DFT results

HRhS2 (space group Pmn21), sheet, 2 layers by rVV10 (remark: doubtful) -> mean electron mass 0.23 m_e
GaAlS2Se (space group Cmc21) by HSE06+D3 -> mean electron mass 0.32 m_e